DFT results

| Formula | Space group | System | Method | Result |
|---|---|---|---|---|
| MoZrSe$_{4}$ | Cm | - | rVV10 | electronic DOS in a window of about ±0.2 eV centered on the Fermi energy 0.643 states/eV per atom |
| ordered Ge$_{0.75}$Si$_{0.25}$ | C2/m | uniaxial strain ∥ [100]: +1.5% | Tersoff (force field) | mean atomic volume 22.2 A^3/atom |
| hcp Cu | P63/mmc | +1.5% biaxial strain in the (0001) plane | M11-L | electronic DOS in a window of about ±0.2 eV centered on the Fermi energy 0.282 states/eV per atom; mean Fermi speed 11.62 10⁵ m/s |
| fluorite-type LaH$_{2}$ | Fm$\bar{3}$m | - | rSCAN | electronic DOS in a window of about ±0.2 eV centered on the Fermi energy 0.304 states/eV per atom; mean Fermi speed 5.334 10⁵ m/s |